With r2SCAN on r2SCAN+rVV10 geometries, we obtain for a surface Co atom (bonded to 9 Co, and to C of the adsorbate; level with the adsorbate-free surface's top heavy atom; one of 3 alike) beside the adsorbed product of the step AlMe3 → AlMe2* + Me* on bare Co(0001) (coverage 1.19 per nm²) (remark: the product may have lower forms) a ground-state Bader charge of Co of 0.12 e, a Co Bader charge (core-hole state, incl. hole charge) of -0.01 e, a ground-state spin moment on the cobalt atom of 1.82 μB and a Co local spin moment in the core-ionized state of 0.48 μB.

Calculations on Co_i in amorphous Ta2O5 (charge state q = +2, arithmetic mean over cells) with DFT (r2SCAN) (remark: a learned potential made the glass) yield a Bader charge of Co in the initial state of the migration of 1.41 e, a net magnetic moment (spin) before the hop of 3 μB, a nearest-neighbor distance of Co in the initial state of migration of 1.96 angstrom and an E_strain(IS) of the amorphous host, migration of 1.93 eV.

Calculations on Co_i in amorphous Hf2Si2O5N2 (defect charge +3, energetically preferred site of each cell, arithmetic mean over cells) with DFT (r2SCAN) (remark: a learned potential made the glass; charge or spin leaves the guest in some cells) yield an atoms-in-molecules (AIM) charge on Co of 1.37 e and a net magnetic moment (spin) of 1 μB.

With DFT (r2SCAN), we obtain for an extra Co atom in amorphous GeS2 (charge 0, mean over cells) (remark: a learned potential made the glass; charge or spin leaves the guest in some cells; an electronic state is unsure) a Bader net charge qB of Co at the top of the migration barrier of 0.81 e, a net spin moment at the transition state of migration of 3 μB, a distance between Co and the closest neighboring atom in the activated state of migration of 2.19 angstrom and a strain energy of the glass at the transition state of migration of 1.95 eV.

Calculations on Co solute atom at an Os lattice site near the I2 SF on (0001) of osmium (Os) (space group P6_3/mmc) with DFT (r2SCAN) yield a cobalt Bader net charge at the nearest site to the fault plane of 0.31 e, a nearest-neighbor distance of Co on the site nearest the fault plane of 2.657 angstrom, a QTAIM charge of Co at a site remote from the fault of 0.28 e, a shortest interatomic distance to Co at a site far from the fault of 2.66 angstrom and a relaxation volume far from the fault of -2.7 Å³.

Calculations on a cobalt-for-silicon substitution (Co_Si) in titanium disilicide (TiSi2) (space group Cmcm) (most favorable crystallographically distinct site) with DFT (r2SCAN) yield a partial charge on cobalt from Bader analysis of -0.52 e, a magnetic moment on the Co atom of 0.6 μB, a defect relaxation volume of -3.7 Å³, a shortest cobalt-silicon distance of 2.39 angstrom and a shortest cobalt-titanium distance of 2.56 angstrom.

With DFT (r2SCAN), we obtain for Co_i in amorphous SnO2 (charge state q = +2, arithmetic mean over cells) (remark: a learned potential made the glass) a Bader charge of Co in the initial state of the migration of 1.39 e, a net magnetic moment (spin) before the hop of 3 μB, a nearest-neighbor distance of Co in the initial state of migration of 1.93 angstrom and an E_strain(IS) of the amorphous host, migration of 2.18 eV.

With DFT (r2SCAN), we obtain for cobalt diffusion via vacancies in titanium monosilicide (TiSi) (space group Pnma) (substituting for Ti, with an Ti vacancy partner, cell setting b < c < a) a Bader charge of Co in the lowest-energy configuration of -0.05 e, a Co magnetic moment in the lowest-energy configuration of 0.99 μB, a ground-state relaxation volume of -7.8 Å³ and a nearest cobalt-silicon separation in the lowest-energy state of 2.44 angstrom.

With DFT (r2SCAN), we obtain for Co_i in amorphous Zr2Al2O7 (defect charge +2, energetically preferred site of each cell, arithmetic mean over cells) (remark: a learned potential made the glass) an atoms-in-molecules (AIM) charge on Co of 1.32 e and a net magnetic moment (spin) of 3 μB.

With DFT (r2SCAN), we obtain for Co_i in amorphous LaAlO3 (defect charge +3, energetically preferred site of each cell, arithmetic mean over cells) (remark: a learned potential made the glass) an atoms-in-molecules (AIM) charge on Co of 1.52 e and a net magnetic moment (spin) of 3 μB.

With DFT (r2SCAN), we obtain for Co_i in amorphous Si4O5N2 (charge state q = +1, arithmetic mean over cells) (remark: a learned potential made the glass) a Bader net charge qB of Co at the top of the migration barrier of 0.77 e, a net spin moment at the transition state of migration of 2 μB, a distance between Co and the closest neighboring atom in the activated state of migration of 2.12 angstrom and a strain energy of the glass at the transition state of migration of 0.71 eV.